Computed values

IrN2 [P21/c], -1.2% uniaxial strain along [010] by HSE06 => longest center-to-vertex distance in the Ir coordination polyhedron 2.082 Å, ⟨ε$_{⊥}$⟩ 0.155 %
BaCuSn [No. 194] by vdW-DF-C09 => formation enthalpy -0.4 eV per atom
FrBiCl$_{6}$ [No. 148] by PBEsol => lowest optical phonon frequency at Γ (imaginary shown as negative) 31.15 1/cm
Hf4ZnC2P [P-6m2] by r2SCAN+SOC => formation enthalpy -0.9 eV per atom